Calculations on the band of the antisymmetric N-C stretch of CH3 bonded to N (3 modes per cell) at the reacting site after the step Zn-O-H* + Hf(NMe2)4 → Zn-O-Hf(NMe2)3* + HNMe2 (earlier: ZnMe2 binds at O-H and loses Me as CH4, then H2O replaces the grafted group's Me with OH, releasing CH4) on SiO2(101) (α-cristobalite, 4.9 single silanols/nm²) (1.6 nm² cell) with PBEsol (remark: the product may have lower forms) yield a mean bond distance of the stretching bonds of 1.452 Å.